DFT results

Experiment gives Y2O3 (Ia-3) at ambient pressure a band gap of 5.6 eV (approximate value). DD-r²SCANH gives orthorhombic Y2O3 (#60) (under 5 GPa pressure) a calculated E_g of 7.2 eV.